## MgBiO3 (magnesium bismuth oxide) (space group R-3, No. 148), H_i^× center, 70-atom simulation cell, with respect to the elemental phases
SevenNet-0 (machine-learned potential) results
defect formation enthalpy ΔHf: -1.53 eV

## TiMnGaC (titanium manganese gallium carbide) (space group P-6m2, No. 187), V_Ti^× center, 32-atom simulation cell, with respect to the elemental phases
DFT-r2SCAN results
defect formation enthalpy ΔHf: 3.60 eV

## intermetallic IrCo2Ni2Al5 (space group P4mm, No. 99), Co_Ir^× center, 40-atom simulation cell, with respect to the elemental phases
PET-OMat-S (machine-learned potential) results
defect formation enthalpy ΔHf: 0.72 eV

## Li2HgSiSe4 (space group I-42m), neutral Hg-on-Si antisite, 32-atom cell, from the pure elements
SevenNet-l3i5 (machine-learned potential) results
defect formation enthalpy ΔHf: 2.32 eV

## Sc3AsTe2 (space group C2/c, No. 15), V_Sc^× center (site 1 of 2), 36-atom simulation cell, with respect to the elemental phases
DFT-PBEsol results
defect formation enthalpy ΔHf: 1.46 eV

## V2CS2 (space group P-3m1, No. 164), Vac_C^× center, 35-atom simulation cell, with respect to the elemental phases
TM results
remark: doubtful: it includes the strain energy of another functional's geometry
defect formation enthalpy ΔHf: 1.69 eV

## Ti3CoS6 (titanium cobalt sulfide) (space group R-3, No. 148), Co_S^× center, 30-atom simulation cell, with respect to the elemental phases
DFT-HSE06 results
remark: doubtful: it includes the strain energy of another functional's geometry
defect formation enthalpy ΔHf: -0.98 eV

## intermetallic LaRhSn5 (space group P4/mmm, No. 123), Rh_La^× center, 28-atom simulation cell, with respect to the elemental phases
r2SCAN+SOC results
remark: doubtful: it includes the strain energy of another functional's geometry
defect formation enthalpy ΔHf: 2.42 eV

## Zr3W3Al2C4 (zirconium tungsten aluminum carbide) (space group P-3m1, No. 164), Al_C^× center (site 1 of 2), 48-atom simulation cell, with respect to the elemental phases
PET-MAD-S 1.6 (machine-learned potential) results
defect formation enthalpy ΔHf: 4.78 eV

## Ta3Ti2C5 (tantalum titanium carbide) (space group R-3m, No. 166), V_C^× center (next to 3 Ta and 3 Ti), 40-atom simulation cell, with respect to the elemental phases
DFT-PBEsol results
defect formation enthalpy ΔHf: 0.80 eV

## RhGaSe3 (rhodium gallium selenide), V_Ga^× center in a sheet, 20-atom simulation cell, with respect to the elemental phases
DFT-HSE06 results
remark: doubtful: it includes the strain energy of another functional's geometry
defect formation enthalpy ΔHf: 3.74 eV

## LaCuAuGe2 (lanthanum copper gold germanide) (space group I-4m2, No. 119), La_i^× center, 25-atom simulation cell, with respect to the elemental phases
DFT-PBEsol results
defect formation enthalpy ΔHf: 3.66 eV

## intermetallic MgZrPtPd (space group F-43m, No. 216), Pd_Pt^× center, 32-atom simulation cell, with respect to the elemental phases
DFT-HSE06 results
remark: doubtful: it includes the strain energy of another functional's geometry
defect formation enthalpy ΔHf: 0.67 eV

## CsNiC2N2Br (space group I4/mmm, No. 139), Ni_Br^× center, 28-atom simulation cell, with respect to the elemental phases
DFT (LDA) results
remark: doubtful: it includes the strain energy of another functional's geometry
defect formation enthalpy ΔHf: 5.56 eV

## MgCdZnSe3 (magnesium cadmium zinc selenide) (space group P63mc, No. 186), H_i^× center, 36-atom simulation cell, with respect to the elemental phases
r2SCAN+SOC results
remark: doubtful: it includes the strain energy of another functional's geometry
defect formation enthalpy ΔHf: 2.17 eV

## Mn2GeI6, V_Mn^× center in a sheet, 36-atom simulation cell, with respect to the elemental phases
r2SCAN+rVV10 results
remark: not the ground state; doubtful: it includes the strain energy of another functional's geometry
defect formation enthalpy ΔHf: 3.17 eV

## Pb2GeBr6 (space group P-31m, No. 162), Pb_Br^× center, 27-atom simulation cell, with respect to the elemental phases
DFT-HSE06 results
remark: doubtful: it includes the strain energy of another functional's geometry
defect formation enthalpy ΔHf: 3.57 eV

## HfTi3C2N2 (space group Pmmm, No. 47), V_Hf^× center, 32-atom simulation cell, with respect to the elemental phases
DFT-r2SCAN results
defect formation enthalpy ΔHf: 6.76 eV

## AuSbS2 (space group P-1, No. 2), V_S^× center (2-fold site), 32-atom simulation cell, with respect to the elemental phases
PET-OMAD-S (machine-learned potential) results
defect formation enthalpy ΔHf: 1.26 eV

## Y2Sc2In3N7 (yttrium scandium indium nitride) (space group R3m, No. 160), Sc_Y^× center (site 1 of 2), 42-atom simulation cell, with respect to the elemental phases
DFT-HSE06 results
remark: doubtful: it includes the strain energy of another functional's geometry
defect formation enthalpy ΔHf: -0.38 eV

## intermetallic BaMg2AgIn (space group I4mm, No. 107), O_i^× center, 45-atom simulation cell, with respect to the elemental phases
DFT-PBEsol results
defect formation enthalpy ΔHf: -3.49 eV

## B3N2As (space group P3m1, No. 156), B_As^× center (site 1 of 2), 48-atom simulation cell, with respect to the elemental phases
DFT-r2SCAN results
defect formation enthalpy ΔHf: -3.08 eV

## CuSbSnS4 (space group Imma), neutral Cu interstitial, 28-atom cell, from the pure elements
DFT-HSE06 results
remark: doubtful: it includes the strain energy of another functional's geometry
defect formation enthalpy ΔHf: 0.43 eV

## La2Pt4Ga3Si (lanthanum platinum gallium silicide) (space group C222, No. 21), V_Ga^× center (5-fold site), 30-atom simulation cell, with respect to the elemental phases
DFT-r2SCAN results
defect formation enthalpy ΔHf: 2.14 eV